Simulation summary

gas-phase dissociation AlH2(OtBu)⁺ → AlH(OtBu) + H⁺ by ωB97M-V//ωB97X-D3(BJ) (remark: not checked against measurements) → ΔE_diss(0 K) 7.82 eV